First-principles data

## glassy LaAlO3, reaction Al-O + H2 → Al-H + H-O of one molecule with one Al-O bond, at one 1.81 Å bond picked as typical, with the attacked Al bonded to 5 O, and the leaving O to 2 Al and 1 La at angles of 114° and 125° to the bond
r²SCAN+rVV10 results
remark: a learned potential made the glass; other bonds change too
zero-point contribution to the precursor-state energy (referenced to the gas-phase molecule and pristine glass): 0.22 eV

## glassy CaMgSi2O6, reaction Ca-O + NH3 → Ca-NH2 + H-O of one molecule with one Ca-O bond, at one 2.38 Å bond picked for a low transition state, with the attacked Ca bonded to 5 O, and the leaving O to 1 Si and 3 Ca at angles of 112°, 118° and 136° to the bond
r²SCAN+rVV10 results
remark: a learned potential made the glass; other bonds change too
zero-point contribution to the precursor-state energy (referenced to the gas-phase molecule and pristine glass): 0.14 eV
ZPE correction to the TS energy (relative to the gas-phase molecule and the empty glass): 0.05 eV
ZPE-corrected minus uncorrected reaction energy (both measured from the free gas and the empty glass): 0.09 eV

## glassy Si2N2O, reaction Si-N + HCl → Si-Cl + H-N of one molecule with one Si-N bond, at one 1.87 Å bond picked for a low product, with the attacked Si bonded to 1 O and 3 N, and the leaving N to 3 Si at angles of 89° and 153° to the bond
r²SCAN+rVV10 results
remark: a learned potential made the glass
zero-point contribution to the precursor-state energy (referenced to the gas-phase molecule and pristine glass): 0.08 eV
ZPE correction to the TS energy (relative to the gas-phase molecule and the empty glass): 0.00 eV
ZPE-corrected minus uncorrected reaction energy (both measured from the free gas and the empty glass): 0.19 eV

## glassy SiO_x at x = 1.75 (Si40O70 structural model), reaction Si-Si + NH3 → Si-NH2 + H-Si of one molecule with one Si-Si bond, at one 2.31 Å bond picked as typical, with the attacked Si bonded to 3 O and 1 Si, and the leaving Si to 3 O and 1 Si at angles of 104°, 112° and 113° to the bond
r²SCAN+rVV10 results
remark: the glass is a bond-switching model; other bonds change too
zero-point contribution to the precursor-state energy (referenced to the gas-phase molecule and pristine glass): 0.17 eV
ZPE correction to the TS energy (relative to the gas-phase molecule and the empty glass): 0.01 eV

## Si32P4O74 supercell representing PSG with Si/P = 8, reaction Si-O + H2S → Si-SH + H-O of one molecule with one Si-O bond, at one 1.61 Å bond picked as typical, with the attacked Si bonded to 4 O, and the leaving O to 2 Si at an angle of 158° to the bond
r²SCAN+rVV10 results
remark: the glass is a bond-switching model
zero-point contribution to the precursor-state energy (referenced to the gas-phase molecule and pristine glass): 0.08 eV
ZPE correction to the TS energy (relative to the gas-phase molecule and the empty glass): 0.07 eV
ZPE-corrected minus uncorrected reaction energy (both measured from the free gas and the empty glass): 0.14 eV

## Si52N56H16 model of Si-rich a-SiN:H with 13% hydrogen content, reaction Si-H + HBr → Si-Br + H2 of one molecule with one Si-H bond, at one 1.48 Å bond picked as typical, with the attacked Si bonded to 1 H, 2 N and 1 Si, and the leaving H to 1 Si
r²SCAN+rVV10 results
remark: the glass is a bond-switching model; other bonds change too; the molecule is no longer intact at the start
zero-point contribution to the precursor-state energy (referenced to the gas-phase molecule and pristine glass): 0.15 eV

## amorphous SiBCN with 8% H (modelled as Si28B24N54C8H10), reaction B-C + CH3OH → B-OCH3 + H-C of one molecule with one B-C bond, at one 1.65 Å bond picked for a low transition state, with the attacked B bonded to 2 N and 1 C, and the leaving C to 3 B and 1 Si at angles of 103°, 113° and 117° to the bond
r²SCAN+rVV10 results
remark: the glass is a bond-switching model; this glass's gap and easiest reactions may be those of defects
zero-point contribution to the precursor-state energy (referenced to the gas-phase molecule and pristine glass): 0.08 eV
ZPE correction to the TS energy (relative to the gas-phase molecule and the empty glass): -0.04 eV
ZPE-corrected minus uncorrected reaction energy (both measured from the free gas and the empty glass): 0.10 eV